Simulation summary

MoVS2Se2 [Pm], neutral S-on-Mo antisite (next to 4 S and 2 Se), 24-atom cell by rVV10 → density of states within about 0.4 eV of the Fermi energy 0.393 states/eV per atom, spin polarization P close to the Fermi level -17.95 %, net spin magnetic moment per cell 3.556 Bohr magnetons, largest on-site spin moment 0.831 Bohr magnetons